Computed values

compound & symmetry & functional & mean high-frequency relative permittivity & long-wavelength refractive index n∞ averaged over polarisation directions \\
\hline
orthorhombic P2Se5 & Fdd2 & DFT-r2SCAN & 4.651 & 2.157 \\